First-principles data

DFT-HSE06 run on Na2BiNbO6 (R3) finished: computed band gap = 2.55 eV